Relaxed structures from a DFT study of Ga on B's site beside an adatom of H in free-standing monolayer h-BN

They can include metastable forms and reference structures, such as a clean host or a free molecule. Learned potentials proposed many of the starting structures, and made any amorphous part.

A slab (B80GaHN81, charge +2, net moment 3 μB), relaxed in r2SCAN+rVV10:
163
Lattice="22.4948 0 0 -11.2474 19.4811 0 0 0 16" pbc="T T F"
B 9.998 -0.001 6.302
B 12.496 0.001 6.301
N 9.997 1.443 6.307
N 12.497 1.444 6.302
N 14.997 1.445 6.348
B 8.746 2.166 6.332
B 11.248 2.165 6.3
B 13.746 2.165 6.316
N 8.747 3.607 6.327
N 11.246 3.607 6.298
N 13.746 3.608 6.307
B 7.499 4.329 6.349
B 9.997 4.327 6.305
B 12.495 4.33 6.295
B 14.996 4.331 6.317
N 7.498 5.771 6.329
N 9.997 5.771 6.299
N 12.496 5.772 6.287
N 14.996 5.772 6.296
N 17.495 5.773 6.327
B -3.752 6.498 6.323
B 6.249 6.491 6.335
B 8.747 6.493 6.307
B 11.248 6.493 6.289
B 13.746 6.492 6.285
B 16.244 6.495 6.297
N -3.75 7.938 6.285
N -1.25 7.937 6.303
N 1.251 7.935 6.317
N 3.75 7.936 6.319
N 6.249 7.935 6.312
N 8.748 7.935 6.3
N 11.247 7.936 6.289
N 13.746 7.936 6.278
N 16.246 7.937 6.275
B -5 8.658 6.271
B -2.5 8.66 6.28
B 0.001 8.659 6.296
B 2.501 8.657 6.306
B 4.999 8.659 6.307
B 7.5 8.657 6.304
B 9.997 8.656 6.297
B 12.496 8.658 6.286
B 14.998 8.658 6.274
N -4.998 10.101 6.261
N -2.499 10.101 6.261
N 0.001 10.101 6.272
N 2.501 10.101 6.284
N 5 10.1 6.296
N 7.499 10.101 6.306
N 9.998 10.1 6.311
N 12.497 10.1 6.298
N 14.997 10.1 6.276
B -6.249 10.822 6.271
B -3.747 10.823 6.259
B -1.249 10.822 6.261
B 1.25 10.824 6.273
B 3.752 10.823 6.288
B 6.249 10.821 6.305
B 8.748 10.822 6.321
B 11.249 10.821 6.321
B 13.747 10.82 6.298
N -6.247 12.264 6.284
N -3.748 12.265 6.26
N -1.249 12.266 6.257
N 1.251 12.266 6.268
N 3.751 12.266 6.289
N 6.25 12.265 6.319
N 13.747 12.264 6.329
B -7.495 12.982 6.323
B -4.998 12.985 6.278
B -2.499 12.988 6.26
B 0.002 12.988 6.262
B 2.501 12.987 6.28
B 5 12.988 6.313
N -4.998 14.429 6.299
N -2.499 14.431 6.268
N 0.001 14.431 6.266
N 2.502 14.431 6.287
N 5.002 14.432 6.333
B -3.747 15.151 6.291
B -1.248 15.151 6.27
B 1.251 15.153 6.278
B 3.752 15.153 6.316
N -3.749 16.596 6.312
N -1.249 16.595 6.28
N 1.252 16.596 6.286
N 3.752 16.596 6.331
B -2.498 17.318 6.3
B 0.003 17.317 6.284
B 2.5 17.317 6.309
N -2.499 18.76 6.314
N 0 18.76 6.291
N 2.499 18.761 6.315
B 7.502 0 6.358
B 14.994 0.003 6.352
N 7.496 1.443 6.367
B 6.248 2.164 6.422
B 16.243 2.168 6.389
N 6.248 3.606 6.399
N 16.245 3.609 6.358
B 4.999 4.327 6.424
B 17.492 4.331 6.377
N -2.502 5.777 6.364
N 0 5.773 6.406
N 2.501 5.773 6.404
N 4.998 5.769 6.371
B -1.253 6.496 6.354
B 1.252 6.496 6.373
B 3.752 6.495 6.363
N 8.75 12.265 6.353
N 11.249 12.264 6.363
B 7.501 12.983 6.357
B 10 12.983 6.394
B 12.497 12.983 6.381
N -7.495 14.425 6.364
N 7.5 14.427 6.405
B -6.247 15.147 6.352
B 6.25 15.149 6.386
N -6.246 16.593 6.403
N 6.252 16.597 6.425
B -4.994 17.316 6.368
B 4.997 17.319 6.384
N -4.995 18.76 6.398
N 4.996 18.762 6.4
B 5.009 0.002 6.496
B 17.481 0.007 6.485
N 4.996 1.442 6.511
N 17.495 1.447 6.473
B 18.741 2.171 6.548
N 3.748 3.604 6.513
N 18.743 3.61 6.461
B -0.002 4.341 6.53
B 2.506 4.335 6.5
B 19.986 4.342 6.459
N 10.002 14.428 6.479
N 12.499 14.427 6.465
B -8.741 15.137 6.46
B 8.748 15.137 6.49
B -7.487 17.308 6.529
B 7.491 17.312 6.542
B 3.746 2.162 6.601
N -1.26 3.627 6.573
N 1.254 3.618 6.588
B 11.252 15.146 6.553
N -8.735 16.576 6.573
N 8.745 16.583 6.587
N -7.484 18.757 6.587
N 7.484 18.763 6.586
N 19.992 1.452 6.731
N 11.255 16.589 6.738
B 19.956 0.01 6.781
N 2.498 1.44 6.792
B -1.263 2.208 6.809
B 1.257 2.195 6.83
B -9.964 17.284 6.817
B 9.988 17.279 6.782
B -8.715 19.468 6.836
N 9.867 18.686 7.12
N -0.012 1.598 7.17
N -9.864 18.67 7.184
Ga 0.004 0.003 8.226
H 11.181 19.457 9.743

A slab (B80GaHN81, charge +2, net moment 1 μB), relaxed in r2SCAN+rVV10:
163
Lattice="22.4948 0 0 -11.2474 19.4811 0 0 0 16" pbc="T T F"
N -2.5 10.1 6.245
N 0 10.099 6.238
N 2.5 10.101 6.244
B -3.75 10.821 6.247
B -1.251 10.822 6.229
B 1.252 10.822 6.23
B 3.75 10.821 6.248
N -3.75 12.265 6.24
N -1.25 12.265 6.214
N 1.25 12.265 6.217
N 3.75 12.266 6.246
B -2.5 12.987 6.224
B 0 12.986 6.212
B 2.5 12.987 6.231
N -2.501 14.431 6.229
N 0 14.431 6.214
N 2.501 14.431 6.239
B -1.25 15.153 6.223
B 1.251 15.153 6.229
N -1.25 16.595 6.236
N 1.25 16.595 6.244
B 0 17.316 6.244
B 7.501 0 6.333
B 9.998 0.001 6.273
B 12.498 0.001 6.282
N 7.496 1.443 6.345
N 9.997 1.443 6.286
N 12.498 1.443 6.296
B 8.749 2.165 6.311
B 11.248 2.164 6.29
B 13.747 2.165 6.328
N 8.747 3.607 6.31
N 11.248 3.607 6.295
N 13.748 3.607 6.327
B 7.499 4.328 6.331
B 9.997 4.329 6.297
B 12.498 4.329 6.305
N 7.498 5.771 6.312
N 9.998 5.772 6.295
N 12.497 5.772 6.302
N 14.997 5.771 6.33
B 3.753 6.496 6.346
B 6.249 6.494 6.315
B 8.749 6.494 6.297
B 11.248 6.492 6.297
B 13.746 6.494 6.309
B 16.246 6.494 6.332
N -3.75 7.937 6.303
N -1.25 7.935 6.302
N 1.251 7.935 6.298
N 3.751 7.937 6.293
N 6.25 7.936 6.29
N 8.749 7.936 6.295
N 11.248 7.936 6.302
N 13.747 7.936 6.303
N 16.246 7.936 6.302
B -5.001 8.659 6.287
B -2.501 8.659 6.281
B 0 8.657 6.277
B 2.501 8.659 6.276
B 5.002 8.659 6.278
B 7.499 8.657 6.291
B 9.997 8.658 6.305
B 12.498 8.658 6.308
B 14.996 8.657 6.299
N -5 10.101 6.265
N 5 10.101 6.263
N 7.5 10.101 6.297
N 9.998 10.101 6.327
N 12.497 10.101 6.328
N 14.996 10.101 6.299
B -6.248 10.821 6.284
B 6.249 10.821 6.284
B 8.75 10.822 6.329
B 13.746 10.822 6.329
N -6.249 12.264 6.295
N 6.249 12.265 6.301
B -5 12.986 6.271
B 5 12.986 6.281
N -5 14.43 6.288
N 5.001 14.43 6.303
B -3.75 15.151 6.264
B 3.75 15.151 6.279
N -3.75 16.596 6.283
N 3.751 16.596 6.302
B -2.498 17.318 6.264
B 2.498 17.318 6.279
N -2.499 18.76 6.282
N 0 18.76 6.26
N 2.5 18.76 6.3
B 14.994 0 6.356
N 14.999 1.443 6.369
B 6.248 2.166 6.406
B 16.247 2.166 6.432
N 6.248 3.607 6.381
N 16.247 3.607 6.407
B 5.002 4.329 6.411
B 14.996 4.328 6.352
B 17.493 4.33 6.434
N -2.503 5.777 6.41
N 0 5.773 6.429
N 2.503 5.777 6.397
N 4.999 5.77 6.352
N 17.496 5.77 6.372
B -3.753 6.497 6.361
B -1.255 6.498 6.377
B 1.255 6.498 6.371
B 11.248 10.82 6.352
N 8.75 12.266 6.371
N 11.248 12.266 6.409
N 13.745 12.266 6.367
B -7.497 12.982 6.351
B 7.498 12.982 6.359
B 9.998 12.986 6.437
B 12.498 12.986 6.434
N -7.497 14.425 6.397
N 7.497 14.425 6.409
B -6.247 15.147 6.361
B 6.248 15.147 6.378
N -6.248 16.594 6.41
N 6.249 16.594 6.431
B -4.996 17.318 6.353
B 4.997 17.318 6.376
N -4.995 18.76 6.38
N 4.996 18.76 6.405
B 5.012 0 6.495
B 17.484 0 6.52
N 4.997 1.443 6.508
N 17.498 1.443 6.534
N 3.749 3.606 6.515
N 18.746 3.607 6.536
B -2.509 4.343 6.524
B 2.509 4.343 6.509
N 9.999 14.429 6.543
N 12.497 14.429 6.538
B -8.743 15.139 6.517
B 8.743 15.139 6.528
B 3.749 2.163 6.616
B 18.747 2.163 6.638
N -1.259 3.628 6.637
N 1.26 3.628 6.629
B 0 4.344 6.574
B 11.248 15.152 6.65
N -8.736 16.576 6.631
N 8.737 16.576 6.644
B -7.488 17.308 6.559
B 7.489 17.308 6.579
N -7.479 18.757 6.614
N 7.479 18.757 6.635
N 2.503 1.445 6.842
N 19.993 1.445 6.858
B -1.266 2.212 6.9
B 1.268 2.212 6.892
N 11.249 16.587 6.878
B -9.961 17.286 6.915
B 9.964 17.286 6.922
B -8.707 19.464 6.892
B 8.709 19.464 6.908
N 0.002 1.62 7.25
N -9.848 18.675 7.247
N 9.852 18.675 7.255
Ga -11.242 19.475 8.265
H 0.008 0.013 9.788

A slab (B80GaHN81, charge +2, net moment 1 μB), relaxed in r2SCAN+rVV10:
163
Lattice="22.4948 0 0 -11.2474 19.4811 0 0 0 16" pbc="T T F"
N -5 10.1 6.738
N -2.5 10.1 6.712
N 0 10.1 6.707
N 2.501 10.101 6.72
B -3.751 10.821 6.716
B -1.25 10.823 6.694
B 1.252 10.822 6.7
B 3.75 10.822 6.731
N -3.75 12.265 6.714
N -1.249 12.265 6.678
N 1.252 12.266 6.687
N 3.752 12.266 6.736
B -2.499 12.986 6.697
B 0 12.987 6.68
B 2.501 12.988 6.715
N -2.5 14.431 6.711
N 0.002 14.431 6.689
N 2.503 14.432 6.735
B -1.249 15.153 6.704
B 1.252 15.152 6.717
N -1.249 16.596 6.725
N 1.252 16.596 6.738
B 0 17.317 6.735
B 9.999 0.002 6.777
B 12.496 0.001 6.785
N 9.997 1.444 6.791
N 12.498 1.444 6.795
B 8.747 2.164 6.832
B 11.246 2.164 6.786
B 13.746 2.167 6.838
N 8.747 3.607 6.826
N 11.247 3.608 6.786
N 13.748 3.607 6.827
B 9.997 4.33 6.794
B 12.497 4.329 6.794
N 7.498 5.77 6.825
N 9.997 5.771 6.784
N 12.497 5.771 6.783
N 14.996 5.771 6.822
B 6.248 6.493 6.829
B 8.749 6.492 6.793
B 11.246 6.492 6.779
B 13.746 6.494 6.79
B 16.246 6.491 6.826
N -3.751 7.936 6.787
N -1.25 7.936 6.798
N 1.251 7.937 6.799
N 3.751 7.938 6.792
N 6.249 7.935 6.787
N 8.748 7.936 6.785
N 11.247 7.936 6.784
N 13.746 7.936 6.78
N 16.246 7.934 6.781
B -5.001 8.659 6.764
B -2.5 8.657 6.761
B -0.001 8.658 6.764
B 2.501 8.66 6.766
B 5.002 8.657 6.772
B 7.498 8.656 6.784
B 9.998 8.658 6.794
B 12.498 8.657 6.791
B 14.995 8.657 6.777
N 5.001 10.101 6.752
N 7.5 10.101 6.794
N 9.998 10.101 6.828
N 12.496 10.101 6.824
N 14.994 10.101 6.783
B -6.249 10.82 6.766
B 6.25 10.821 6.782
B 8.75 10.82 6.838
B 13.745 10.823 6.829
N -6.249 12.263 6.791
N 6.25 12.264 6.816
B -4.999 12.987 6.765
B 5.001 12.985 6.795
N -4.999 14.429 6.804
N 5.002 14.431 6.847
B -3.749 15.151 6.77
B 3.749 15.151 6.807
N -3.748 16.595 6.806
N 3.751 16.596 6.847
B -2.497 17.316 6.771
B 2.499 17.318 6.796
N -2.497 18.76 6.798
N 0.001 18.76 6.755
N 2.499 18.761 6.817
B 7.504 0 6.876
B 14.987 0.002 6.902
N 7.496 1.444 6.893
N 14.999 1.444 6.908
N 6.248 3.607 6.947
B 7.497 4.328 6.861
B 14.994 4.329 6.862
N 2.504 5.78 6.947
N 4.999 5.769 6.889
N 17.496 5.767 6.889
B -1.252 6.5 6.91
B 1.253 6.499 6.908
B 3.753 6.497 6.871
B 18.74 6.497 6.871
B 11.246 10.82 6.864
N 8.75 12.266 6.909
N 13.743 12.267 6.893
B 7.496 12.977 6.902
B 14.997 12.98 6.876
B -6.244 15.146 6.916
B -4.992 17.316 6.915
B 6.248 2.167 6.987
B 16.242 2.169 7.001
N 16.246 3.606 6.952
B 5.001 4.327 6.985
B 17.493 4.329 6.989
N -2.505 5.779 6.951
N 0 5.78 6.991
N 11.247 12.265 6.955
B 9.999 12.981 7.003
B 12.496 12.984 6.993
N -7.495 14.421 6.957
N 7.495 14.422 7
B 6.244 15.143 6.971
N -6.241 16.59 6.997
B 4.99 17.316 6.971
N -4.988 18.759 6.953
N 4.99 18.76 7
B 5.027 0 7.117
N 5 1.445 7.135
N 3.752 3.607 7.133
N 18.743 3.604 7.144
B -2.514 4.353 7.123
B 2.514 4.352 7.113
N 12.494 14.429 7.149
B -8.734 15.127 7.128
N 6.245 16.592 7.074
B 17.459 0.006 7.173
N 17.494 1.444 7.165
B 0.002 4.357 7.201
N 9.998 14.427 7.167
B 8.735 15.116 7.174
B -7.472 17.303 7.206
B 3.753 2.166 7.278
B 18.733 2.172 7.302
N -1.269 3.65 7.301
N 1.267 3.651 7.287
B 11.248 15.137 7.305
N -8.721 16.556 7.306
B 7.464 17.296 7.308
N -7.452 18.752 7.291
N 8.721 16.555 7.407
N 7.45 18.755 7.406
N 2.51 1.449 7.579
N 19.983 1.445 7.636
B 1.284 2.26 7.638
N 11.243 16.583 7.639
B -8.648 19.463 7.64
B -1.272 2.272 7.674
B -9.916 17.244 7.677
B 19.849 0.018 7.762
B 9.94 17.18 7.763
N -0.001 1.718 8.022
N -9.76 18.621 8.023
N 9.695 18.585 8.4
Ga 0.052 0.03 8.496
H 9.31 18.363 9.322

A slab (B80GaHN81, charge +1), relaxed in r2SCAN+rVV10:
163
Lattice="22.4948 0 0 -11.2474 19.4811 0 0 0 16" pbc="T T F"
N -2.5 10.1 6.741
N 0.001 10.1 6.736
N 2.501 10.101 6.748
B -3.75 10.822 6.745
B -1.25 10.822 6.723
B 1.251 10.822 6.727
N -3.75 12.265 6.739
N -1.249 12.266 6.704
N 1.252 12.266 6.71
B -2.499 12.987 6.72
B 0.001 12.987 6.703
B 2.501 12.987 6.735
N -2.499 14.431 6.729
N 0.002 14.431 6.707
N 2.503 14.432 6.749
B -1.249 15.152 6.721
B 1.25 15.153 6.731
N -1.249 16.596 6.739
N 1.252 16.597 6.75
B 0 17.318 6.748
B 9.999 0.002 6.789
B 12.494 0.003 6.796
N 9.997 1.444 6.806
N 12.498 1.444 6.811
B 8.747 2.166 6.846
B 11.246 2.166 6.805
N 8.747 3.607 6.845
N 11.247 3.608 6.81
N 13.747 3.607 6.847
B 9.997 4.329 6.819
B 12.495 4.33 6.82
N 7.498 5.771 6.85
N 9.997 5.771 6.815
N 12.497 5.771 6.814
N 14.996 5.77 6.848
B 8.748 6.492 6.823
B 11.246 6.492 6.811
B 13.745 6.493 6.821
N -3.751 7.936 6.813
N -1.25 7.936 6.823
N 1.251 7.937 6.825
N 3.752 7.938 6.819
N 6.25 7.935 6.817
N 8.748 7.935 6.817
N 11.247 7.936 6.817
N 13.746 7.935 6.813
N 16.245 7.934 6.811
B -2.501 8.659 6.788
B 0.001 8.66 6.791
B 2.502 8.659 6.793
B 5.002 8.657 6.801
B 7.499 8.655 6.814
B 9.998 8.655 6.825
B 12.496 8.656 6.822
B 14.995 8.657 6.808
B 17.493 8.658 6.794
N -5 10.1 6.768
N 5.001 10.101 6.779
N 7.5 10.101 6.82
N 12.496 10.101 6.849
N 14.994 10.101 6.811
B 3.751 10.821 6.757
B 6.25 10.818 6.806
B 16.245 10.82 6.793
N -6.25 12.263 6.811
N 3.752 12.267 6.756
N 6.25 12.264 6.83
B -4.998 12.985 6.784
B 4.999 12.983 6.808
N -4.999 14.429 6.815
B -3.747 15.151 6.782
B 3.748 15.151 6.814
N -3.748 16.595 6.813
N 3.752 16.597 6.849
B -2.497 17.318 6.781
B 2.497 17.318 6.803
N -2.497 18.761 6.806
N 0.001 18.761 6.768
N 2.499 18.761 6.823
B 7.506 0.002 6.881
B 14.985 0.004 6.903
N 7.496 1.444 6.899
N 14.999 1.444 6.913
B 13.744 2.167 6.852
B 7.499 4.329 6.88
B 14.993 4.331 6.88
N 4.999 5.769 6.909
N 17.495 5.767 6.906
B -1.251 6.501 6.927
B 1.254 6.501 6.928
B 3.755 6.499 6.893
B 6.25 6.491 6.854
B 16.244 6.492 6.851
B 18.74 6.499 6.889
N 9.998 10.101 6.853
B 8.749 10.818 6.859
B 11.247 10.818 6.883
B 13.745 10.82 6.851
N 8.75 12.266 6.918
N 13.743 12.267 6.905
B 7.496 12.975 6.908
B 14.999 12.979 6.886
N 5.002 14.431 6.851
B -6.243 15.146 6.919
B -4.99 17.316 6.916
B 6.249 2.166 6.992
B 16.24 2.17 7.003
N 6.248 3.607 6.959
N 16.246 3.606 6.961
B 5.002 4.328 6.997
B 17.491 4.33 6.998
N -2.505 5.779 6.963
N 0 5.78 7.005
N 2.505 5.781 6.964
N 11.247 12.265 6.963
B 9.999 12.978 7.005
B 12.496 12.982 6.997
N -7.495 14.421 6.957
N 7.495 14.422 6.996
B 6.243 15.142 6.967
N -6.242 16.59 6.994
B 4.988 17.316 6.965
N -4.989 18.759 6.952
N 4.99 18.76 6.993
B 5.027 0.001 7.114
N 5 1.444 7.135
N 3.751 3.607 7.14
N 18.743 3.604 7.145
B -2.514 4.354 7.126
B 2.516 4.353 7.122
N 12.493 14.429 7.142
B -8.733 15.126 7.121
N 6.245 16.593 7.063
B 17.457 0.006 7.162
N 17.494 1.444 7.158
B 0.003 4.359 7.207
N 9.998 14.427 7.159
B 8.735 15.114 7.162
B -7.47 17.303 7.198
B 3.755 2.167 7.278
B 18.733 2.173 7.295
N -1.269 3.649 7.3
N 1.267 3.65 7.292
B 11.249 15.136 7.293
N -8.721 16.557 7.294
B 7.464 17.296 7.291
N -7.453 18.752 7.285
N 8.721 16.555 7.387
N 7.451 18.755 7.388
N 2.509 1.448 7.579
N 19.984 1.444 7.625
B 1.285 2.261 7.639
N 11.243 16.584 7.623
B -8.646 19.462 7.637
B 19.849 0.018 7.743
B -1.272 2.272 7.669
B -9.915 17.242 7.666
B 9.94 17.179 7.743
N -0.003 1.718 8.021
N -9.758 18.618 8.02
N 9.695 18.583 8.379
Ga 0.051 0.027 8.473
H 9.304 18.358 9.297

A slab (B80GaHN81, charge +1), relaxed in r2SCAN+rVV10:
163
Lattice="22.4948 0 0 -11.2474 19.4811 0 0 0 16" pbc="T T F"
H -10.44 19.02 6.985
N 4.997 10.102 7.549
B 3.747 10.824 7.55
N 7.503 5.774 7.643
B 6.255 6.498 7.626
B 8.754 6.494 7.633
N 3.75 7.943 7.599
N 6.25 7.938 7.583
N 8.751 7.935 7.606
B 2.499 8.664 7.602
B 5.001 8.662 7.572
B 7.501 8.656 7.582
B 10 8.653 7.624
N -0.004 10.104 7.614
N 2.496 10.104 7.565
N 7.498 10.099 7.57
N 9.998 10.096 7.623
B -1.254 10.825 7.627
B 1.246 10.826 7.578
B 6.247 10.819 7.558
B 8.747 10.815 7.603
N -1.254 12.268 7.608
N 1.246 12.268 7.566
N 3.745 12.267 7.551
N 6.243 12.261 7.572
N 8.745 12.259 7.633
B -2.502 12.987 7.636
B -0.004 12.989 7.588
B 2.495 12.989 7.565
B 4.993 12.985 7.576
B 7.49 12.974 7.623
N -2.503 14.432 7.644
N -0.004 14.433 7.6
N 2.495 14.432 7.592
N 4.992 14.429 7.625
B -1.251 15.154 7.631
B 1.246 15.154 7.61
B 3.742 15.152 7.637
N 1.247 16.597 7.646
B 10.005 0.004 7.703
B 12.498 0.003 7.729
N 7.504 1.448 7.746
N 10.003 1.446 7.71
B 8.758 2.17 7.714
B 11.254 2.167 7.725
N 6.255 3.614 7.734
N 8.753 3.61 7.693
N 11.253 3.608 7.719
B 5.011 4.342 7.743
B 7.508 4.335 7.686
B 10.005 4.331 7.688
B 12.502 4.329 7.749
N 2.505 5.791 7.729
N 5.003 5.778 7.666
N 10.002 5.772 7.662
N 12.501 5.77 7.724
B 1.25 6.51 7.747
B 3.757 6.508 7.658
B 11.252 6.491 7.678
B 13.75 6.489 7.748
N -1.253 7.942 7.735
N 1.248 7.944 7.66
N 11.25 7.933 7.656
N 13.749 7.932 7.715
B -2.504 8.662 7.722
B -0.004 8.665 7.667
B 12.499 8.651 7.679
B 14.998 8.651 7.725
B 17.494 8.656 7.742
N -5 10.098 7.701
N -2.503 10.102 7.666
N 12.498 10.095 7.676
N 14.997 10.095 7.706
B -3.752 10.821 7.674
B 11.247 10.811 7.663
B 13.747 10.811 7.701
B 16.246 10.814 7.703
N -6.249 12.259 7.708
N -3.752 12.266 7.661
N 11.245 12.258 7.704
N 13.745 12.258 7.728
B -4.999 12.982 7.693
B 9.993 12.97 7.709
B 14.999 12.969 7.742
N -5.001 14.43 7.712
N 7.485 14.416 7.688
B 6.235 15.144 7.708
B -3.748 15.151 7.689
N -3.75 16.597 7.714
N -1.251 16.598 7.655
N 3.743 16.596 7.702
B -2.495 17.319 7.693
B 0 17.32 7.662
B 2.494 17.319 7.696
N -2.494 18.763 7.712
N 0.002 18.762 7.691
N 2.498 18.761 7.748
B 7.515 0.007 7.754
B 14.989 0.002 7.839
N 12.502 1.445 7.753
B 6.263 2.177 7.776
B 13.751 2.166 7.813
N 3.757 3.622 7.843
N 13.752 3.607 7.81
B 2.517 4.366 7.845
N 14.999 5.768 7.813
B -1.256 6.508 7.842
B 16.247 6.489 7.822
N -3.752 7.937 7.77
N 16.247 7.931 7.761
B 12.494 12.969 7.751
N -7.495 14.417 7.79
N 9.989 14.417 7.807
N 12.492 14.42 7.83
B -6.244 15.142 7.766
B 8.724 15.119 7.806
B 13.754 15.112 7.849
N -6.248 16.594 7.795
N 6.232 16.587 7.829
B -4.988 17.318 7.771
B 4.983 17.315 7.808
N -9.928 18.72 7.818
N -4.985 18.763 7.801
B 2.588 0.04 7.938
B 5.037 0.013 7.865
N 15.002 1.444 7.881
N 5.005 1.453 7.856
B 3.769 2.19 7.926
B 14.999 4.327 7.859
N -2.504 5.782 7.92
N -0.002 5.791 7.868
N 17.498 5.767 7.895
B 18.74 6.499 7.861
B 11.235 15.122 7.897
N -8.738 16.567 7.893
B 12.507 17.219 7.926
B -7.481 17.307 7.854
N -7.469 18.765 7.903
N 4.988 18.758 7.892
B 16.249 2.165 7.987
N 16.25 3.605 7.959
N 1.269 3.665 8.02
B 17.496 4.326 7.995
B -0.002 4.37 8.046
N 8.708 16.549 7.985
B 7.462 17.297 8.012
N 17.501 1.44 8.122
N 2.502 1.462 8.081
N 18.749 3.604 8.132
B -2.513 4.355 8.083
N 11.231 16.583 8.058
B 6.22 19.479 8.062
N -1.258 3.653 8.209
N 7.455 18.742 8.184
B 18.75 2.161 8.258
B 1.287 2.275 8.304
B 9.919 17.227 8.278
N 20.008 1.433 8.516
B -1.261 2.258 8.541
B 8.659 19.44 8.527
N 0.064 1.718 8.808
N 9.789 18.561 8.792
Ga -11.218 19.459 9.015

A slab (B80GaHN81, net moment 1 μB), relaxed in r2SCAN+rVV10:
163
Lattice="22.4948 0 0 -11.2474 19.4811 0 0 0 16" pbc="T T F"
H -10.708 19.166 6.915
B 3.75 6.5 7.35
N 3.749 7.941 7.32
N 6.249 7.938 7.327
B 2.497 8.661 7.329
B 4.999 8.66 7.314
B 7.499 8.658 7.34
N 2.497 10.104 7.318
N 4.997 10.102 7.306
N 7.497 10.1 7.334
B 1.247 10.825 7.34
B 3.747 10.824 7.311
B 6.247 10.822 7.32
N 1.246 12.268 7.344
N 3.745 12.267 7.32
N 6.244 12.263 7.33
B 2.496 12.989 7.34
B 4.995 12.987 7.335
B 10.001 0.002 7.448
N 7.501 1.446 7.447
N 10.001 1.444 7.448
B 6.252 2.17 7.447
B 8.752 2.167 7.437
N 6.251 3.611 7.415
N 8.751 3.609 7.42
B 5.001 4.334 7.41
B 7.501 4.331 7.401
B 10.002 4.329 7.43
N 2.501 5.784 7.385
N 5 5.776 7.36
N 7.5 5.773 7.373
N 10 5.772 7.415
B 1.247 6.5 7.409
B 6.25 6.495 7.35
B 8.75 6.493 7.383
B 11.25 6.492 7.437
N -1.253 7.941 7.438
N 1.247 7.942 7.363
N 8.749 7.936 7.367
N 11.249 7.934 7.424
B -0.003 8.661 7.387
B 9.999 8.656 7.392
B 12.499 8.654 7.446
N -2.502 10.103 7.425
N -0.003 10.104 7.367
N 9.998 10.099 7.39
N 12.497 10.098 7.442
B -3.751 10.822 7.443
B -1.252 10.824 7.393
B 8.747 10.82 7.365
B 11.247 10.818 7.423
N -3.751 12.266 7.44
N -1.253 12.268 7.391
N 8.745 12.262 7.379
N 11.246 12.261 7.441
B -2.501 12.988 7.419
B -0.003 12.989 7.372
B 7.493 12.982 7.365
B 9.994 12.982 7.433
N -2.502 14.432 7.426
N -0.003 14.432 7.386
N 2.496 14.431 7.364
N 4.993 14.43 7.368
N 7.489 14.422 7.4
B -1.251 15.153 7.413
B 1.247 15.153 7.387
B 3.745 15.153 7.387
B 6.242 15.151 7.418
N -1.251 16.596 7.427
N 1.247 16.596 7.414
N 3.745 16.595 7.434
B -2.498 17.318 7.448
B 0 17.318 7.429
B 2.497 17.318 7.442
N -9.941 18.726 7.412
N 0.001 18.761 7.446
B 2.539 0.024 7.51
B 5.014 0.007 7.511
B 7.505 0.003 7.464
B 12.499 0.001 7.472
B 14.997 0 7.543
N 5 1.448 7.484
N 12.501 1.443 7.489
B 3.75 2.175 7.521
B 11.252 2.165 7.465
B 13.753 2.163 7.535
N 3.752 3.616 7.465
N 11.251 3.607 7.461
N 13.751 3.606 7.536
B 2.502 4.346 7.461
B 12.502 4.327 7.49
N -0.002 5.783 7.494
N 12.5 5.77 7.476
N 15 5.769 7.543
B -1.253 6.498 7.501
B 13.75 6.49 7.498
B 16.25 6.489 7.546
N -3.75 7.937 7.494
N 13.748 7.933 7.477
N 16.248 7.933 7.506
B -4.999 8.656 7.488
B -2.502 8.659 7.451
B 14.998 8.654 7.484
N -4.999 10.1 7.465
N 14.997 10.098 7.472
B 13.747 10.818 7.462
B 16.246 10.819 7.47
N -6.249 12.262 7.472
N 13.746 12.262 7.473
B -5 12.985 7.462
B 12.494 12.981 7.472
B 14.997 12.98 7.486
N -7.497 14.423 7.508
N -5 14.43 7.47
N 9.992 14.423 7.487
N 12.493 14.426 7.506
B -6.248 15.149 7.494
B 8.735 15.14 7.479
B 11.238 15.145 7.542
B 13.748 15.135 7.527
B -3.75 15.152 7.453
N -8.744 16.58 7.536
N -6.249 16.595 7.498
N -3.75 16.596 7.462
N 6.238 16.591 7.501
B -7.495 17.314 7.514
B -4.996 17.318 7.485
B 4.993 17.317 7.501
B 12.496 17.269 7.518
N -7.484 18.763 7.527
N -4.992 18.762 7.491
N -2.497 18.761 7.452
N 2.499 18.76 7.481
N 15.002 1.442 7.58
N 2.496 1.456 7.621
N 1.258 3.641 7.581
N 16.251 3.605 7.645
B -0.003 4.345 7.617
B 15.002 4.326 7.574
N -2.501 5.776 7.572
N 17.499 5.768 7.588
B -3.749 6.493 7.551
N 8.723 16.57 7.596
N 11.235 16.591 7.636
B 7.483 17.311 7.626
N 4.995 18.759 7.569
B 16.256 2.161 7.66
B -2.499 4.335 7.691
B 17.503 4.322 7.663
B 6.244 19.478 7.692
N 17.503 1.44 7.755
B 1.253 2.222 7.825
N -1.251 3.626 7.753
N 18.752 3.603 7.755
B 9.95 17.285 7.838
N 7.481 18.751 7.759
B 18.763 2.154 7.862
B -1.23 2.202 8.044
B 8.726 19.446 8.05
N 20.009 1.435 8.064
N 0.051 1.604 8.254
N 9.884 18.636 8.264
Ga -11.117 19.409 9.085
